- titanium vanadium selenide (TiV2Se6), neutral vanadium vacancy in a sheet, 27-atom cell: r2SCAN meta-GGA thickness d from the bottommost to the topmost atom 3.128 angstrom, average outward relaxation of the first-neighbor shell around the defect 0.016 angstrom, largest displacement of a host atom 0.191 angstrom
- Ti-Ru-Rh-Zn compound TiRuRhZn, (110) slab, about 9 Å thick: HSE06 hybrid DFT computed E_gap 0.0 eV
- Sr2Ir2Sn (C2/c), (100) surface, 9.9 Å film: MS0 density of states within about 0.2 eV of the Fermi energy 0.845 states/eV per atom
- titanium tantalum molybdenum carbide (Ti2TaMoC3) (P-1, #2): r2SCAN meta-GGA density of states within about 0.4 eV of the Fermi energy 0.416 states/eV per atom, mixing energy relative to Ti2Ta2C3 and Ti2Mo2C3 in the C2/m structure 6.867 meV atom⁻¹
- gamma-MoC (P-6m2), Li substituting for Mo, 1 in 18: MACE-MPA-0 (machine-learned potential) ΔE_sub 2.3 eV
- A15 Mo3Ge, rhenium atom occupying a germanium lattice site, 1 in 8: r2SCAN meta-GGA a-axis length 4.945 angstrom, doped-site bond distance d_avg, averaged over the 12 nearest neighbours 2.773 angstrom, per-atom volume change ΔV/V0 0.638 %
- Nb-Fe-Ir-Al compound NbFeIrAl (F-43m, #216), (110) slab, 8.6 Å film: DFT (PBEsol) (remark: doubtful) net magnetization 0.0 Bohr magnetons per atom
- titanium chromium nitride (TiCrN) (P4/nmm, #129), (100) slab, 4.4 Å film: r2SCAN meta-GGA (remark: doubtful) vacuum work function 3.8 eV
- La-Y-Mn-Sn compound La2YMn4Sn4 (Immm, #71): PET-OMat-S (machine-learned potential) (remark: not the ground state) arithmetic mean of the Voigt and Reuss shear moduli 31.45 GPa, aggregate Young's modulus Y (VRH) 79.64 GPa, ω_max(Γ) of the simulation cell 198.3 cm⁻¹, mixing energy relative to La3Mn4Sn4 and Y3Mn4Sn4 in the Immm structure 1.533 meV atom⁻¹, Poisson's ratio (Voigt–Reuss–Hill average) 0.266, longitudinal sound velocity vl (polycrystalline) 3.803 km s⁻¹
- Sc-Fe-Co compound Sc3Fe2Co7 (R-3m, #166): SOGGA density of states within about 0.4 eV of the Fermi energy 1.178 states/eV per atom, DOS spin polarization near EF -39.62 %, maximum spin magnetic moment on a single atom 2.272 μB
- Fe-Pt compound FePt2 (P-62m, #189), (10-10) slab, 6.4 Å film: PBEsol+DMFT largest long-lived d-shell local moment in the paramagnetic state 2.988 μB, instantaneous d-shell moment (maximum over sites) 3.118 μB
- chalcopyrite-ordered In0.5Ga0.5As, germanium atom occupying a gallium lattice site, 25% Ge: HSE06 hybrid DFT computed largest energy gap near the Fermi level 0.208 eV, computed E_LUMO − E_HOMO 0.000 eV; vs lab value: undoped In0.5Ga0.5As (alloy, F-43m): band gap 0.81 eV
- bismuth tin oxide (Bi12SnO20) (I23, #197): DFT (PBEsol) elastic modulus C44 26.58 GPa, Poisson's ratio (Voigt–Reuss–Hill average) 0.255
- Co-Ni-Cu compound Co4NiCu3 (R-3m, #166), neutral copper on the cobalt site (next to 6 Co, 4 Cu and 2 Ni), 32-atom cell, from the pure elements: DFT (PBEsol) defect formation energy 0.1 eV
- KAgF4 (potassium tetrafluoroargentate(III)) (I4/mcm, #140), cadmium atom occupying a silver lattice site, 1 in 4: DFT-LDA computed largest energy gap near the Fermi level 3.125 eV, computed E_LUMO − E_HOMO 0.357 eV
- Sr2CuGaO3S (P4/nmm), (100) surface, 5.8 Å film: r2SCAN+D4 valence band maximum below the vacuum level 3.0 eV
- Pd3Nb6S16Br2 (Cm, #8), close pair: HSE06+D3(BJ) (remark: doubtful: it includes the strain energy of another functional's geometry) pair interaction energy (negative = attractive) -0.211 eV
- Ta2Si (ditantalum silicide) (I4/mcm, #140): optB88-vdW density of states within about 0.4 eV of the Fermi energy 0.598 states/eV per atom
- AgCuIn4 (Cccm), Ni substituting for Cu, 1 in 6: r2SCAN+rVV10 (remark: doubtful) density of states within about 0.4 eV of the Fermi energy 0.341 states/eV per atom
- Pb2Sn2SSe3 (P4mm), (110) surface, 14.9 Å film: DFT (PBEsol) computed direct gap Eg,dir 0.280 eV
- ordered In0.5Ga0.5P (11-20) (P3m1, #156), 4.0 Å film: vdW-DF-cx electron affinity χ 3.6 eV
- strontium palladium copper antimonide (Sr2Pd3CuSb4) (P-4m2, #115), tin atom occupying an antimony lattice site (site 3 of 3), 1 in 16: DFT (PBEsol) density of states within about 0.4 eV of the Fermi energy 0.397 states/eV per atom
- Mg3La4Ag (P4/mmm), neutral La vacancy (14-fold site), 32-atom cell: HISS density of states within about 0.4 eV of the Fermi energy 0.798 states/eV per atom
- GaAlAsSb (Pmm2), (010) surface, 14.6 Å film: SevenNet-l3i5 (machine-learned potential) surface energy per unit area 0.5 J/m²
- tetragonal diiron boride, carbon atom occupying a boron lattice site, 1 in 8: r2SCAN+rVV10 ΔE_sub 1.8 eV
- La-Ag-Zn-Cu compound La10Ag8ZnCu (I4/mmm, #139): r2SCAN meta-GGA ΔHf -0.3 eV per atom
- Au-Ag-In compound Au3Ag2In2 (C2/m, #12), (001) slab, 13.2 Å film: r2SCAN meta-GGA density of states within about 0.2 eV of the Fermi energy 0.291 states/eV per atom
- Sr2FeNbO6 (strontium iron niobate) (P2_1/c, #14): r2SCAN+rVV10 (remark: not the ground state) net magnetization 0.5 Bohr magnetons per atom
- tungsten aluminum oxide (WAlO4) (P2_1/c, #14): r2SCAN meta-GGA ΔHf -2.6 eV per atom
- rhodium nickel phosphide (RhNiP) (P31m, #157), arsenic atom occupying a phosphorus lattice site (3-fold site), 1 in 9: r2SCAN+SOC (remark: doubtful: it includes the strain energy of another functional's geometry) ΔE_sub 0.7 eV
- Be2SnGeP4 (100) (I-4, #82), 13.2 Å film: HSE06 hybrid DFT (remark: doubtful: the cells may differ in a second way, such as a distortion that only some of them made, so their differences needn't come from the stated change) computed E_gap 0.4 eV
- NbC (niobium carbide) (P6_3/mmc, #194), neutral niobium vacancy (site 1 of 2), 48-atom cell, Nb-rich: r2SCAN+SOC defect formation energy 4.7 eV